compound	space group	method	compression modulus [GPa]
Ca2SiSe2S2	Cc	PBEsol	39